Calculated properties

[DFT (r2SCAN)] Sm2O2Se (No. 164), (10-10) facet, top layer half a plane of Se, then SmO: surface energy = 1.13 J/m²
[DFT (r2SCAN)] V2B3 (No. 63), (110) facet, top layer V, then V and B: surface energy = 4.04 J/m²